DFT results

CaNiPtGe₂ in #119 / r2SCAN / electrons per atom (filled shells, Ge 4p): 3.2 / band centre from the Fermi level (filled shells, Ge 4p): -3.73 eV